{"formula": "α-AlF3(01-12), six-coordinated site", "case": "reaction Al(CF3COO)* + 2 F* → Al vacancy + AlF2(CF3COO)(g) at a top Al atom (originally bonded to 6 F), A = 1.92 nm² per surface cell", "xc": "RPBE//r2SCAN+rVV10", "remark": "not checked against measurements", "desorption energy of the etch product [eV]": 3.61}